Computed values

Crystal; Space group; Case; Functional; Theoretical band-gap energy [eV]; measured
Sr2HfSnO6; I4/m; -1.5% biaxial strain in the (001) plane; GGA-PBE; 4.4; -
rhombohedral BTO; -; -; GGA-PBE; 2.4; BaTiO3 (P4mm): band gap 3.3 eV (n-type)
GeTi₂O₆; C222; -; GGA-PBE; 3.7; -
Ag2Al3; P-3m1; -4.5% uniaxial strain along [0001], other dimensions held; r²SCAN+D4; 0.0; -